Computed values

According to r²SCAN, TiTe (titanium monotelluride) [P-6m2, hexagonal] has a near-Fermi-level density of states (DOS, window half-width ≈ 0.4 eV) of 0.509 states/eV per atom. According to HSE06, the (100) face of NiCoCaGe2 [I-4m2, tetragonal] (5.9 Å film) (remark: doubtful: it includes the strain energy of another functional's geometry) has a specific surface energy of 1.3 J m⁻². At the HISS level, Zr substituting for Nb in Ta2NbCN2 [P3m1] (1 in 4) shows a near-Fermi-level density of states (DOS, window half-width ≈ 0.4 eV) of 0.332 states/eV per atom. According to LDA, Cl substituting for O (next to 1 Cd, 3 Na and 2 Sn) in Na2CdSnO4 [P2/m] (1 in 16) has a calculated largest energy gap near the Fermi level of 0.924 eV and a calculated electronic gap between occupied and empty levels of 0.000 eV.